Calculated properties

| formula | space group | theory | result |
|---|---|---|---|
| Zr6CrSn2 | P-62m | r²SCAN | largest spin moment within a sphere 2.74 μB |
| Sc4CoNi2Au | R-3m | r²SCAN | largest spin moment within a sphere 1.41 μB |
| La20Cr8C12Te7 | Fm-3m | r²SCAN | largest spin moment within a sphere 0.99 μB; best other order less best altermagnet -75 meV per magnetic atom |
| AmCmV2O8 | I-4m2 | r²SCAN | largest spin moment within a sphere 6.44 μB; mean spin splitting in the top 1 eV of filled states 0.004 eV; mean spin splitting in the bottom 1 eV of empty states 0.005 eV; best other order less best altermagnet -0.1 meV per magnetic atom |
| Sr2MgPtO6 | Fm-3m | r²SCAN | largest spin moment within a sphere 0.50 μB |
| K3VBr6 | R-3c | r2SCAN+U+rVV10 | largest spin moment within a sphere 1.85 μB; mean spin splitting in the top 1 eV of filled states 0.004 eV; mean spin splitting in the bottom 1 eV of empty states 0.00 eV; best other order less best altermagnet 0.2 meV per magnetic atom |
| TiMnIr6 | P4/mmm | r²SCAN | largest spin moment within a sphere 3.48 μB |
| V7S8 | C2 | r²SCAN | largest spin moment within a sphere 2.09 μB |